r2SCAN meta-GGA gives BaPdPtSn2 in I-4m2 a Sn 5s electron count per atom (filled states) of 1.5, an occupied Sn 5s band centre relative to EF of -7.53 eV, a Sn 5p electron count per atom (filled states) of 2.9 and an occupied Sn 5p band centre relative to EF of -2.87 eV.
r²SCAN shifted to the HSE06 gap gives BaMgBe2(BO3)2F2 in P-3c1 a long-wavelength limit of the optical refractive index n∞ of 1.63, a clamped-ion dielectric permittivity ε(∞) of 2.67, a refractive index n (λ = 589 nm) of 1.64, a birefringence Δn at long wavelengths of 0.038, a Δn at 589 nm of 0.039 and an Abbe's number of 85.